Simulation summary

Task: estimate the PBEsol+D3 result for an isolated sheet of Bi$_{2}$Te$_{3}$.
Answer: VBM depth below vacuum 5.3 eV

Q: What does AM05 give for FeCoPd (P3m1) (+2% uniaxial strain along [0001], other dimensions held)?
A: The density of states within about 0.2 eV of the Fermi energy is 1.252 states/eV per atom, the average v$_{F}$ is 2.328 10⁵ m/s, the spin polarization ratio near the Fermi energy is -73.81 % and the maximum spin magnetic moment on a single atom is 2.716 μB.

Task: estimate the rigid-ion Morse (force field) result for ZnMgGe$_{2}$O$_{6}$ (R3, no. 146) ((0001)-plane biaxial strain: +2%, cell clamped out of plane).
Answer: E(ε) − E(0) 12.38 meV per atom and mean in-plane stress σ$_{∥}$ (positive = tensile) 9.663 GPa

Q: What does PBEsol give for Li$_{3}$Na$_{2}$F$_{5}$ (I4/mmm, no. 139) ((001) in-plane biaxial strain of -3%)?
A: The unit-cell parameter a is 3.011 Å, the c-axis lattice parameter is 21.37 Å, the D$_{calc}$ is 2.773 g/cc, the mean nearest-neighbour distance is 2.007 Å, the smallest first-neighbour distance of sodium is 2.130 Å and the first-shell Na bond distance (max.) is 2.428 Å.

Q: What does HSE06@PBE give for HgCdS$_{2}$ (P3m1, no. 156) ((10$\bar{1}$0)-plane biaxial strain: -3.6%, cell clamped out of plane)?
A: The calculated band gap E$_{g}$ is 1.3 eV.

Q: What does PBEsol give for AuIn3 (P4/mmm)?
A: The density of states within about 0.2 eV of the Fermi energy is 0.418 states/eV per atom and the average v$_{F}$ is 9.698 10⁵ m/s.

Q: What does PET-MAD-S 1.6 (machine-learned potential) give for Ti2TaC2Si (P63mc)?
A: The G$_{H}$ is 103.7 GPa, the polycrystalline Young's modulus (Hill) is 262.1 GPa, the second-order elastic constant C$_{11}$ is 295.5 GPa, the second-order elastic constant C$_{12}$ is 117.9 GPa, the second-order elastic constant C$_{13}$ is 139.3 GPa and the second-order elastic constant C$_{33}$ is 283.4 GPa.

Q: What does PBE give for Ga$_{2}$InAlO$_{6}$ (P$\bar{3}$m1, no. 164) ((0001) in-plane biaxial strain of -0.5%)?
A: The calculated band gap E$_{g}$ is 2.3 eV.